* clean Ge(001)-(2×1) surface, reaction SiH4(g) → SiH3* + H* (dissociative adsorption) at the two atoms of one dimer (bare Ge and bare Ge), 2.56 nm² cell: r²SCAN+rVV10 zero-point correction to the activation barrier (from the adsorbed state) -0.05 eV, zero-point correction to the transition-state energy (relative to the separated reactants) -0.02 eV, zero-point correction to the adsorption energy before reaction 0.03 eV, zero-point correction to the reaction energy (from the separated reactants to the product) 0.04 eV
* α-cristobalite SiO₂(101) surface with a single-silanol density of 4.9 nm⁻², reaction O-SiH3* + H2O + H2O → O-SiH2(OH)* + H2 + H2O (co-reactant's ligand exchange; following O-H* + SiH3(NiPr2) → O-SiH3* + HNiPr2; the grafted Si is bonded to one O of the surface), 1.63 nm² cell: r²SCAN+rVV10 zero-point correction to the activation barrier (from the adsorbed state) -0.07 eV, zero-point correction to the transition-state energy (relative to the separated reactants) 0.17 eV, zero-point correction to the co-adsorption energy of both molecules before reaction 0.23 eV, zero-point correction to the reaction energy (from the separated reactants to the separated products) -0.11 eV
* hydroxylated monoclinic HfO2(-111), with 2.3 terminal OH and 2.3 bridging OH per nm², reaction O-H* + AlCl3 → O-AlCl2* + HCl (first ligand exchange), 1.31 nm² cell: r²SCAN+rVV10 (remark: other bonds change too; the saddle covers only part of the step; the saddle may be that of another motion) zero-point correction to the activation barrier (from the start of the path) 0.00 eV, zero-point correction to the transition-state energy (relative to the separated reactants) 0.03 eV
* silicon (100) surface in the 2×1 reconstruction with one hydrogen atom at each end of every dimer, etch step (*Si)2(*SiH)SnF + HF(g) + H2O(g) → (*Si)2SnF2 + *SiH2 + H2O(g) (HF breaking the Sn-Si dimer bond, with H2O as the proton's relay; Sn in place of the reacting Si atom), 1.18 nm² cell: r²SCAN+rVV10 zero-point correction to the activation barrier (from the adsorbed state) -0.13 eV, zero-point correction to the transition-state energy (relative to the separated reactants) 0.04 eV, zero-point correction to the co-adsorption energy of both molecules before reaction 0.17 eV, zero-point correction to the reaction energy (from the separated reactants to the separated products) 0.01 eV
* fluorinated monoclinic ZrO2(-111), with 18.0 F per nm², etch step *ZrF4 + HF(g) → *ZrF4-F + H (on 1 O) (HF splitting its H-F bond), at a site with one Zr that starts bonded to O at 1.97, O at 1.99, O at 2.24, F at 2.02, F at 2.07, F at 2.16 and F at 2.36 Å, 1.33 nm² cell: r²SCAN+rVV10 (remark: the surface is metastable, as it has a lower form) zero-point correction to the activation barrier (from the adsorbed state) -0.03 eV, zero-point correction to the transition-state energy (relative to the separated reactants) 0.05 eV, zero-point correction to the adsorption energy before reaction 0.08 eV
* InF₃(011̄2) surface, ligand transfer F* + SiCl2(CH3)2 → Cl* + SiFCl(CH3)2, which hands Cl to a top In atom (originally bonded to 6 F), 1.17 nm² cell: r²SCAN+rVV10 zero-point correction to the activation barrier (from the adsorbed state) -0.01 eV, zero-point correction to the transition-state energy (relative to the separated reactants) 0.00 eV, zero-point correction to the adsorption energy before reaction 0.01 eV, zero-point correction to the reaction energy (from the separated reactants to the separated products) 0.01 eV
* otherwise uncovered Si₀.₅Ge₀.₅(001)-2×1, commensurate with the silicon lattice at −2.0% strain, reaction Cl* + H* → HCl(g) (recombinative desorption) at neighbouring atoms of two dimers in one row (Si-Cl and Ge-H), 2.36 nm² cell: r²SCAN+rVV10 (remark: one random arrangement of the alloy; the saddle may be that of another motion) zero-point correction to the activation barrier -0.04 eV
* Rh(111) clean surface, reaction MoF6 → MoF5* + F* (dissociative adsorption), 0.99 nm² cell: r²SCAN+rVV10 (remark: r2SCAN+rVV10's magnetism here may be an artefact) zero-point correction to the activation barrier (from the adsorbed state) -0.01 eV, zero-point correction to the transition-state energy (relative to the separated reactants) -0.03 eV, zero-point correction to the adsorption energy before reaction -0.03 eV, zero-point correction to the reaction energy (from the separated reactants to the product) -0.03 eV
* hydroxylated anatase TiO₂(001) bearing 4.7 terminal OH groups per nm², etch step HBr(g) → Br (on 1 Ti) + H (on 1 O) (HBr splitting its H-Br bond, starting over Ti and O), 1.28 nm² cell: r²SCAN+rVV10 zero-point correction to the activation barrier (from the adsorbed state) -0.05 eV, zero-point correction to the transition-state energy (relative to the separated reactants) -0.02 eV, zero-point correction to the adsorption energy before reaction 0.03 eV, zero-point correction to the reaction energy (from the separated reactants to the product) 0.12 eV
* fluorinated wurtzite ZnO(10-10), with 11.9 F per nm², ligand transfer F* + GeCl4 → Cl* + GeFCl3, which hands Cl to a top Zn atom (originally bonded to 4 F and 1 O), 1.34 nm² cell: r²SCAN+rVV10 (remark: the surface is metastable, as it has a lower form) zero-point correction to the activation barrier (from the adsorbed state) 0.00 eV, zero-point correction to the transition-state energy (relative to the separated reactants) 0.01 eV, zero-point correction to the adsorption energy before reaction 0.02 eV, zero-point correction to the reaction energy (from the separated reactants to the separated products) 0.00 eV
* 4H-SiC(0001̄) that is otherwise covered with H, reaction H(g) + CH3* → CH2* + H2(g) (abstraction by a radical) at a surface C atom, a neighbouring C bears H, 0.98 nm² cell: r²SCAN+rVV10 zero-point correction to the activation barrier (from the adsorbed state) -0.08 eV, zero-point correction to the transition-state energy (relative to the separated reactants) -0.06 eV, zero-point correction to the adsorption energy before reaction 0.03 eV, zero-point correction to the reaction energy (from the separated reactants to the separated products) -0.12 eV
* adsorbate-free Si₀.₇₅Ge₀.₂₅(001)-(2×1) with its in-plane lattice constrained to that of Si (−1.0%), reaction Si2H6(g) → Si2H5* + H* (dissociative adsorption) at the two atoms of one dimer (bare Ge and bare Ge), 2.36 nm² cell: r²SCAN+rVV10 (remark: one random arrangement of the alloy) zero-point correction to the activation barrier (from the adsorbed state) -0.05 eV, zero-point correction to the transition-state energy (relative to the separated reactants) -0.02 eV, zero-point correction to the adsorption energy before reaction 0.03 eV, zero-point correction to the reaction energy (from the separated reactants to the product) 0.02 eV
* a-InGaZnO₄ with 6.9 OH/nm², reaction O-Zr(NMe2)3* + H2O → O-Zr(NMe2)2(OH)* + HNMe2 (co-reactant's ligand exchange; following O-H* + Zr(NMe2)4 → O-Zr(NMe2)3* + HNMe2; the grafted Zr is bonded to one O and one OH of the surface), 1.16 nm² cell: r²SCAN+rVV10 (remark: one patch of a glass that a learned potential made) zero-point correction to the activation barrier (from the adsorbed state) -0.12 eV, zero-point correction to the transition-state energy (relative to the separated reactants) 0.00 eV, zero-point correction to the adsorption energy before reaction 0.11 eV, zero-point correction to the reaction energy (from the separated reactants to the separated products) 0.09 eV
* hydroxylated (0001) surface of α-Al₂O₃ with a bridging OH density of 15.3 nm⁻², reaction O-H* + Hf(NEtMe)4 → O-Hf(NEtMe)3* + HNEtMe (first ligand exchange), 1.37 nm² cell: r²SCAN+rVV10 zero-point correction to the activation barrier (from the adsorbed state) -0.07 eV, zero-point correction to the transition-state energy (relative to the separated reactants) -0.04 eV, zero-point correction to the adsorption energy before reaction 0.02 eV